DFT results

At the rMS-RPBEl level, Mo4Pd5Pt3 (C2, No. 5) (remark: doubtful: it includes the strain energy of another functional's geometry) shows an enthalpy of mixing ΔH_mix from the Immm end members MoPt2 and MoPd2 of -18.27 meV/atom.